Simulation summary

With HSE06 on r2SCAN geometries, we obtain for an In atom (bonded to 5 O; 2.93 Å from the defect) at interstitial H (charge -1; as a hydroxyl; nearest metals Zn at 2.5 Å, Zn at 2.6 Å, Zn at 2.7 Å, In at 2.9 Å and Zn at 3.2 Å) in a-In-Zn-O (cation ratio In:Zn = 1:1) (remark: such values missed their lab check, which had only other elements; a learned potential made the glass; it may ionize in a larger cell; metals trap two of the electrons, and in HSE06 such forms are almost never as stable as charge +1) a ¹¹⁵In nuclear quadrupole coupling constant (C_Q) of 317 MHz.
With r2SCAN ΔSCF, we obtain for a Ga atom (neighbours O at 1.83, 1.86 and 1.87 Å; H at 1.57 Å; nearest metal Ga at 2.98 Å; 1.57 Å from the defect) at an O vacancy holding one H (charge -1; as H on metal; the missing O was bonded to 2 Ga and 1 Zn; nearest metals Ga at 1.7 Å, Zn at 2.0 Å, Ga at 2.5 Å, Zn at 3.0 Å and Ga at 3.1 Å) in a-Ga-Zn-O (cation ratio Ga:Zn = 2:1) (remark: not checked against measurements; a learned potential made the glass; metals trap two of the electrons; without the cell's charged background, about 0.2 eV higher per unit of positive charge) a Ga 2p XPS binding energy shift vs. the mean over Ga atoms in the defect-free film of -0.09 eV.
Calculations on the 11 non-hydroxyl O atoms (those within 4 Å of the defect) at interstitial H (charge -1; as a hydroxyl; nearest metals In at 2.7 Å, Zn at 2.7 Å, Ga at 2.8 Å, Zn at 2.8 Å and Zn at 3.3 Å) in In-Ga-Zn oxide (amorphous, 5:1:6 metal atomic ratio) with DFT (r2SCAN) (remark: not checked against measurements; a learned potential made the glass; it may ionize in a larger cell; metals trap two of the electrons, and in HSE06 such forms are almost never as stable as charge +1; without the cell's charged background, about 0.2 eV higher per unit of positive charge) yield a mean initial-state chemical shift in O 1s binding energy with respect to the same sites in the defect-free host of -0.02 eV.
Calculations on H2O adsorbed on Mo(321) precovered with 10.8 F per nm² (1.11 nm² cell) with RPBE//rev-vdW-DF2 (remark: the same calculation in rev-vdW-DF2 missed its lab check on clean surfaces) yield an E<sub>ads</sub> (negative if bound) of 0.03 eV.
Calculations on an O atom (bonded to 2 In and 2 Zn; 3.34 Å from the defect) at interstitial H (charge -1; as H on metal; nearest metals Zn at 1.7 Å, In at 1.9 Å, Zn at 2.8 Å, Zn at 3.0 Å and Zn at 3.4 Å) in amorphous In-Zn oxide (In:Zn = 2:1) with DFT (r2SCAN) (remark: not checked against measurements; a learned potential made the glass; usually not the lowest form at this charge; includes a lasting rearrangement of the glass; without the cell's charged background, about 0.2 eV higher per unit of positive charge; with the core hole its sign may differ) yield an initial-state O 1s core-level binding energy shift relative to the O average in the defect-free film of 0.12 eV and an initial-state oxygen 1s core-electron binding energy minus that of the same atom without the defect of 0.35 eV.
With DFT (r2SCAN), we obtain for a C-on-Si antisite defect adjacent to a B atom occupying a Si lattice site (C<sub>Si</sub>–B<sub>Si</sub>) in zinc-blende SiC (3C polytype, charge 0, Cs symmetry, local vibrational mode: the 2nd highest of 6, mostly of atoms other than the defect's C and B, in a phonon gap) (remark: its lab check passed, but had no case like this) a harmonic vibrational frequency shift on substituting ¹⁰B for the defect's ¹¹B of 1.6 cm-1 and a ¹²C→¹³C isotope shift of the harmonic frequency for one C atom 1.65 Å from the defect's B of -14.7 cm-1.
With hybrid DFT (HSE06), we obtain for an Os atom occupying a Mg lattice site (Os<sub>Mg</sub>) in MgO (net spin moment: 3 μB for charge +3, 2 μB for charge +2) (remark: such values missed their lab check) a Franck–Condon shift d<sub>FC</sub> in charge state +3, from the geometry of charge state +2 of 1.12 eV, a Huang–Rhys factor on the q = +3 potential energy surface, starting from the q = +2 structure of 14, a ħω_eff, charge state q = +3, along the +3/+2 configuration coordinate of 76 meV, a Franck–Condon shift d<sub>FC</sub> in charge state +2, from the geometry of charge state +3 of 1.13 eV, a Huang–Rhys factor on the q = +2 potential energy surface, starting from the q = +3 structure of 14 and a ħω_eff, charge state q = +2, along the +3/+2 configuration coordinate of 74 meV.
With r2SCAN with semicore states, we obtain for an In atom (bonded to 6 O at 2.08 to 2.41 Å) in a-In-Ga-O (cation ratio In:Ga = 2:1) (quenched, defect-free, sample ID 3) (remark: such values missed their lab check, which had only other elements; a learned potential made the glass) a ¹¹⁵In nuclear quadrupole coupling constant (C_Q) of 359 MHz.
With PBEsol ΔSCF on r2SCAN+rVV10 geometries, we obtain for an N atom (in C8H21HfN2; bonded to 2 C and Hf; one of 2 alike) of the adsorbed product of the step O-Hf(NEt2)3* → O-HfH(NEt2)2* + EtN=CHMe (earlier: Hf(NEt2)4 binds at O-H and loses NEt2 as HNEt2) on (101) face of alpha-cristobalite SiO<sub>2</sub> carrying 4.9 hydroxyls per square nanometre as single silanols (0.61 nm⁻² coverage) (remark: not checked against measurements; the product may have lower forms) a ΔBE(N 1s) relative to N bonded to 2 C and Hf in Hf(NEt2)4(g) of 0.11 eV.
With rev-vdW-DF2, we obtain for an ordered monolayer of the alkyne C8H6 (R-C≡CH → RCC* + ½ H2, R = phenyl) on pristine TiN(100) (remark: this kind of calculation missed its lab check) a most favourable monolayer density in terms of energy per molecule (of 3.2, 3.74 and 4.48) of 3.20 molecules/nm².
Calculations on Ag migration by the interstitial mechanism in Ti3SiC2 (P63/mmc) with optB86b-vdW on r2SCAN geometries (remark: not checked against measurements) yield a migration barrier within the (001) plane of 0.07 eV and a highest saddle-point energy along the Ag diffusion path relative to bulk Ag of 2.37 eV.
Calculations on RhF6 adsorbed on Rh(111) precovered with 9.9 F per nm² (1.01 nm² cell) with r2SCAN+rVV10//rev-vdW-DF2 (remark: the same calculation in rev-vdW-DF2 missed its lab check on clean surfaces; the energy of spin polarization is rev-vdW-DF2's; the slab's lower magnetic state isn't used; may be off by tenths of an eV, from the treatment of spin) yield a ΔΔE_ads vs. clean surface (positive = weaker binding) of 1.66 eV.
Calculations on CH<sub>3</sub>C(CH<sub>2</sub>)NC(CH<sub>3</sub>)NCH(CH<sub>2</sub>)CH<sub>2</sub>* → CH<sub>2</sub>CH(CH<sub>2</sub>)NC(CH<sub>3</sub>)NC(CH<sub>2</sub>)CH<sub>2</sub>* + H* on the Al-terminated NiAl(100) surface with rev-vdW-DF2 (remark: this method missed its lab check) yield an intrinsic activation energy of the surface step, from the adsorbed reactant of 0.67 eV.
With HSE06 (partly with r2SCAN force constants) + T-matrix, we obtain for substitutional F (F<sub>C</sub>) in diamond (C) (charge state -1, 2 unpaired electrons) (remark: not checked against measurements; leaves out scattering by the defect's spin or reorientation; from a small supercell, whose images affect the defect strongly) a lowest resonance frequency of phonon scattering from scattering phase shifts, sharp and broad resonances alike of 7.2 THz.
Calculations on the reaction [Au(C<sub>3</sub>H<sub>4</sub>N<sub>2</sub>)(H<sub>2</sub>O)<sub>3</sub>]³⁺ + C<sub>3</sub>H<sub>4</sub>N<sub>2</sub> ⇌ [Au(C<sub>3</sub>H<sub>4</sub>N<sub>2</sub>)<sub>2</sub>(H<sub>2</sub>O)<sub>2</sub>]³⁺ + H<sub>2</sub>O in aqueous solution (ligand, in any protonation state: pyrazole) with DLPNO-CCSD(T)/CBS//B3LYP-D4 plus ωB97M-V/SMD solvation with no outer waters (remark: the same calculation in ωB97M-V/SMD missed its lab check; the method's mean absolute error on like measurements is 9.5 log units) yield a log stability constant (log₁₀ K) at 25 °C of 15.1.
Calculations on an In atom (bonded to 5 O; 2.96 Å from the defect) at interstitial H (charge +1; as a hydroxyl; nearest metals Zn at 2.4 Å, Zn at 2.4 Å, Zn at 2.5 Å, Zn at 2.5 Å and In at 3.0 Å) in a-In-Zn-O (cation ratio In:Zn = 1:3) with DFT (r2SCAN) (remark: not checked against measurements; a learned potential made the glass; includes a lasting rearrangement of the glass; without the cell's charged background, about 0.2 eV higher per unit of positive charge; with the core hole its sign may differ) yield an initial-state In 1s core-level binding energy shift relative to the In average in the defect-free film of -0.03 eV and an initial-state indium 1s core-electron binding energy minus that of the same atom without the defect of 0.18 eV.